Calculated properties

Formula, Symmetry, System, Functional, Remark, Result, experimental value
GaB2AsSb2, "P3m1, no. 156", "Si at the B position (next to 3 As and 1 Sb), site fraction 1/8", DFT (PBE), -, a-axis length 3.896 angstrom; lattice parameter c 9.613 angstrom; mean distance between the dopant and its 4 nearest neighbours 2.548 angstrom; relative change in volume per atom 4.427 %, -
CdI2-type FeBr2, -, -, r²SCAN+rVV10, -, density of states within about 0.2 eV of the Fermi energy 0.812 states/eV per atom; average Fermi velocity 1.591 10⁵ m/s; spin polarization near the Fermi level -100 %; largest atomic spin magnetic moment 3.577 μ_B, "ordered moment = 4.4 μB (hexagonal, for Fe, neutron diffraction)"
InGaAsSb, "P3m1, no. 156", "(11-20) face, 4.4 Å thin film", DFT (PBE), -, nearest-neighbor distance averaged over all atoms 2.540 angstrom; geometric slab thickness excluding atomic radii 2.790 angstrom; minimum atomic pair distance r_min 2.454 angstrom, -
YAlTaNbO8, P2, -, DFT (PBEsol), -, hole eff. mass (directional harmonic avg.) 1.847 mₑ, -
InGa2AlP2As2, "Pm, no. 6", -, PBE+D3, doubtful: it includes the strain energy of another functional's geometry, mixing enthalpy with respect to Pm Ga3AlP2As2 and Pm In3AlP2As2 18.76 meV/atom, -
ScGeBiTe4, "R3m, no. 160", "freestanding sheet, layer count 1", HSE06 hybrid DFT, doubtful, valence band maximum below the vacuum level 6.07 eV, -
Ga2AlP2As, "P3m1, no. 156", "Si at the Ga position (next to 1 As and 3 P), site fraction 1/8", PBE+D3(BJ), -, calculated largest gap near EF 1.101 eV; calculated energy gap between occupied and unoccupied states 0.000 eV, -
CsNaF2, R-3m, -, DFT (PBEsol), -, calculated smallest valence-to-conduction band gap at the same k-point 5.642 eV, -
Nb2AsP, "Imm2, no. 44", -, DFT-LDA, -, bulk elastic modulus 199 GPa, -
BiSb3STeSe4, Cm, -, PBE+D3, doubtful: it includes the strain energy of another functional's geometry, mixing enthalpy with respect to Cm BiSb3STe5 and Cm BiSb3SSe5 -9.359 meV/atom, -
inverse spinel MgGa2O4, Imma, "neutral Mg vacancy, 28-atom cell", DFT (PBEsol), -, total spin moment ms of the cell 2 μ_B; largest atomic spin magnetic moment 0.307 μ_B, -
LiGaSiO4, "C2/m, no. 12", -, HSE06@PBE, -, calculated largest gap near EF 5.446 eV; calculated energy gap between occupied and unoccupied states 5.446 eV, -